Calculated properties

Formula	Symmetry	System	Method	Calculated band gap [eV]
Nb2BSb	P63/mmc	on the lattice of Nb2BAs	MS-PBEl	0.00
MgNi<sub>2</sub>Al	P6<sub>3</sub>/mmc	-	HSEsol	0.00